[GGA-PBEsol] AgInSe2 (Fd-3m): heat of formation = -0.33 eV per atom; vs experiment: AgInSe2 (I-42d): formation enthalpy -241.8 kJ/mol, or -0.6265 eV/atom
[AM05] Ni3Li2As (R-3m, No. 166) (remark: doubtful: it includes the strain energy of another functional's geometry): heat of formation = -0.23 eV per atom
[LAK] Sn3Re2Te10 (P-3m1, No. 164) (remark: doubtful: it includes the strain energy of another functional's geometry): heat of formation = 0.20 eV per atom
[rev-vdW-DF2] C26H12F6P2S4 (P-1, No. 2) (remark: doubtful: it includes the strain energy of another functional's geometry): heat of formation = -0.20 eV per atom
[r²SCAN] LaPd2Sb (Fm-3m): heat of formation = -0.86 eV per atom
[GGA-PBEsol] Zr4WN5 (R-3m): heat of formation = -1.58 eV per atom
[SOGGA] ordered CaMg0.5Hg0.5Bi2 (I-4m2, No. 119) (remark: doubtful: it includes the strain energy of another functional's geometry): heat of formation = -0.48 eV per atom
[r²SCAN] IrNi3Ag6Al2 (P3m1) (remark: doubtful: it includes the strain energy of another functional's geometry): heat of formation = 0.15 eV per atom
[SG4] Ta2ZrC (Cmmm, No. 65): heat of formation = -0.45 eV per atom
[rev-vdW-DF2] ordered TaSe0.75S1.25 (R3m, No. 160) (remark: doubtful: it includes the strain energy of another functional's geometry): heat of formation = -1.10 eV per atom
[MACE-MPA-0 (machine-learned potential)] TaTi5 (P6/mmm): heat of formation = 0.03 eV per atom
[PET-OMat-S (machine-learned potential)] Ca2Ni3As (R-3m): heat of formation = -0.39 eV per atom